formula & symmetry & case & method & theoretical Eg (direct) [eV] \\
\hline
K4HClBr2 & P2/m & +2.25% biaxial strain in the (001) plane & PBEsol+D3 & 3.946 \\